[HSE06+SOC] interface of GaN with In0.0625Al0.3125Ga0.625N, coherently strained to (10−10)-oriented GaN (remark: this method failed a lab check: barrier for holes): hole barrier from the first layer into the second = 0.0650 eV
[a dielectric-dependent hybrid+SOC] LaLuO3/Ba0.5Sr0.5Hf0.25Ti0.75O3 on YLuO3(001): hole barrier from the first layer into the second = 0.174 eV, calculated first layer's gap = 6.57 eV, calculated second layer's gap = 3.41 eV
[a dielectric-dependent hybrid+SOC] Ba0.5Pb0.5ZrO3/Ba0.5Sr0.5ZrO3 on PbZrO3(001): hole barrier from the first layer into the second = 0.868 eV, calculated first layer's gap = 4.30 eV, calculated second layer's gap = 5.49 eV
[a dielectric-dependent hybrid+SOC] interface of β-AlGaO3 with β-(Al0.625Ga0.375)2O3, coherently strained to (−201)-oriented β-Al0.5Ga1.5O3 (remark: this method failed a lab check: barrier for holes): hole barrier from the first layer into the second = 0.0894 eV
[HSE06+SOC] Zn0.875Cd0.125Te/Al0.8125Ga0.1875P0.25Sb0.75 on Al0.125Ga0.875Sb(110): hole barrier from the first layer into the second = -0.366 eV, calculated first layer's gap = 1.84 eV, calculated second layer's gap = 1.27 eV
[a dielectric-dependent hybrid+SOC] interface of β-(Al0.75Ga0.25)2O3 with β-(Al0.625Ga0.375)2O3, coherently strained to (010)-oriented β-AlGaO3 (remark: this method failed a lab check: barrier for holes): hole barrier from the first layer into the second = -0.0726 eV
[HSE06+SOC] interface of CdSTe (Te fraction 0.4375) with GaSb, coherently strained to (110)-oriented GaSb: hole barrier from the first layer into the second = -1.16 eV, calculated first layer's gap = 1.32 eV, calculated second layer's gap = 0.593 eV
[a dielectric-dependent hybrid+SOC] interface of KNbO3 with La0.5Bi0.5ScO3, coherently strained to (001)-oriented CaHfO3: hole barrier from the first layer into the second = -0.769 eV, calculated first layer's gap = 2.90 eV, calculated second layer's gap = 3.81 eV
[HSE06+SOC] GaSb/Hg0.0625Zn0.125Cd0.8125Se on GaSb(110): hole barrier from the first layer into the second = 1.39 eV, calculated first layer's gap = 0.593 eV, calculated second layer's gap = 1.28 eV
[HSE06+SOC] interface of ZnSSe (Se fraction 0.9375) with Ge, coherently strained to (110)-oriented Ge: hole barrier from the first layer into the second = -1.58 eV, calculated first layer's gap = 2.33 eV, calculated second layer's gap = 0.716 eV
[HSE06+SOC] Ge/In0.375Al0.25Ga0.375P on GaAs(110): hole barrier from the first layer into the second = 1.12 eV, calculated first layer's gap = 0.711 eV, calculated second layer's gap = 2.18 eV
[HSE06+SOC] interface of GeSn (Sn fraction 0.125) with Si0.71875Ge0.1875Sn0.09375, coherently strained to (001)-oriented Si0.5Ge0.5: hole barrier from the first layer into the second = 0.734 eV, calculated second layer's gap = 0.832 eV